Calculated properties

| crystal | case | theory | remark | result |
|---|---|---|---|---|
| SiH2–TiSi2(131) adsorption system (Strukturbericht C54 substrate, Si/Ti termination, Miller indices in the a < b < c setting) | - | rev-vdW-DF2 | - | shortest bond from adsorbate Si to surface Si 2.35 Å; shortest bond from adsorbate Si to surface Ti 2.66 Å; shortest bond from adsorbate H to surface Ti 1.91 Å; longest Si-H bond length within the adsorbate 1.67 Å |
| adsorbed SiI3CH3 on the Mo–Si-terminated t-MoSi2(110) surface (t = tetragonal) | - | rev-vdW-DF2 | - | shortest bond from adsorbate Si to surface Si 2.54 Å; shortest bond from adsorbate I to surface Mo 2.84 Å; C-H bond length within the adsorbate 1.10 Å; C-Si bond length within the adsorbate 1.91 Å; longest Si-I bond length within the adsorbate 2.73 Å |
| SiH3SiH2SiH2 adsorbed on Si-terminated TiSi(210) (axes b < c < a) | - | rev-vdW-DF2 | an adsorbate has partly split | shortest bond from adsorbate Si to surface Si 2.40 Å; shortest bond from adsorbate Si to surface Ti 2.67 Å; shortest bond from adsorbate H to surface Ti 1.88 Å; longest Si-H bond length within the adsorbate 1.61 Å; longest Si-Si bond length within the adsorbate 2.74 Å |
| SiCl3 on Ni/Si-terminated NiSi(111) | - | rev-vdW-DF2 | - | shortest bond from adsorbate Si to surface Si 2.35 Å; longest Cl-Si bond length within the adsorbate 2.07 Å |
| SiCl2I/PtSi(011), Si-terminated, axes b < a < c | - | rev-vdW-DF2 | - | shortest bond from adsorbate Si to surface Si 2.35 Å; Cl-Si bond length within the adsorbate 2.06 Å; Si-I bond length within the adsorbate 2.49 Å |
| SiCl2(ads) on Si-terminated WSi2(112), tetragonal phase | - | rev-vdW-DF2 | - | shortest bond from adsorbate Si to surface Si 2.28 Å; shortest bond from adsorbate Si to surface W 2.54 Å; Cl-Si bond length within the adsorbate 2.09 Å |
| SiCH3 adsorbed on the Si-terminated CoSi2(111) surface precovered with 16.1 Si atoms/nm² | 1.12 nm² cell | rev-vdW-DF2 | - | shortest bond from adsorbate Si to surface Si 2.45 Å; C-H bond length within the adsorbate 1.10 Å; C-Si bond length within the adsorbate 1.89 Å |
| ring fragment cyclo[CH(Si)CHCHCHCH] adsorbed on the Si-terminated Mo3Si(110) facet | - | rev-vdW-DF2 | - | shortest bond from adsorbate Si to surface Si 2.46 Å; shortest bond from adsorbate Si to surface Mo 2.48 Å; Si-C bond length within the adsorbate 1.94 Å; longest C-C bond length within the adsorbate 1.49 Å |
| Si adatom on Rh(211) precovered with 20.6 Si atoms per nm² | 1.07 nm² cell | rev-vdW-DF2 | the surface itself rearranges; the layer rearranges into a lower form than its reference; an adsorbed state may be short-lived; the layer has a lower arrangement that the search missed | shortest bond from adsorbate Si to surface Si 2.35 Å |
| SiHF/NiSi2(111) (Si-terminated) | - | rev-vdW-DF2 | - | shortest bond from adsorbate Si to surface Si 2.42 Å; shortest bond from adsorbate Si to surface Ni 2.84 Å; F-Si bond length within the adsorbate 1.63 Å; Si-H bond length within the adsorbate 1.50 Å |
| SiHOCH3 adsorbed on Si-terminated TaSi2(10-12) | - | rev-vdW-DF2 | the surface itself rearranges | shortest bond from adsorbate Si to surface Si 2.47 Å; shortest bond from adsorbate Si to surface Ta 2.58 Å; shortest bond from adsorbate H to surface Ta 1.95 Å; C-H bond length within the adsorbate 1.10 Å; C-O bond length within the adsorbate 1.43 Å; O-Si bond length within the adsorbate 1.65 Å |
| SiH3 on the bare p(2×2)-reconstructed Si(100) surface with buckled dimers | coverage 0.85 per nm², intact | r2SCAN+rVV10 | at best metastable, as a reacted form is lower in r2SCAN+rVV10 | shortest bond from adsorbate Si to surface Si 2.33 Å; largest change in Si-H bond length on adsorption 0.007 Å |
| SiIN(CH3)2 adsorbed on Si-terminated ZrSi2(021) (axes c < a < b) | - | rev-vdW-DF2 | - | shortest bond from adsorbate Si to surface Si 2.39 Å; shortest bond from adsorbate Si to surface Zr 3.30 Å; C-N bond length within the adsorbate 1.46 Å; N-Si bond length within the adsorbate 1.72 Å; Si-I bond length within the adsorbate 2.60 Å |
| SiCl adsorbed on Si-terminated HfSi(210) (axes b < c < a) | - | rev-vdW-DF2 | some starts fell apart, so it may be short-lived | shortest bond from adsorbate Si to surface Si 2.39 Å; shortest bond from adsorbate Si to surface Hf 2.72 Å; shortest bond from adsorbate Cl to surface Hf 2.52 Å; Si-Cl bond length within the adsorbate 2.34 Å |
| SiCl/NbSi2(10-12) (Si-terminated) | - | rev-vdW-DF2 | - | shortest bond from adsorbate Si to surface Si 2.40 Å; shortest bond from adsorbate Si to surface Nb 2.66 Å; Si-Cl bond length within the adsorbate 2.08 Å |
| SiH3SiH2 on Ru(0001) with 11.8 preadsorbed Si atoms per nm² | 1.02 nm² cell | rev-vdW-DF2 | the surface itself rearranges; the layer rearranges into a lower form than its reference | shortest bond from adsorbate Si to surface Si 2.35 Å; longest Si-H bond length within the adsorbate 1.50 Å; Si-Si bond length within the adsorbate 2.35 Å |